Computed values

SrPdSn4 in Cmcm, orthorhombic / DFT-r2SCAN / width of the hyperbolic region: 0.00 eV / interband ε_2 averaged over 800–2500 nm: 52
SrMg9Pt2 in I41/amd / DFT-r2SCAN / width of the hyperbolic region: 0.00 eV / interband ε_2 averaged over 800–2500 nm: 50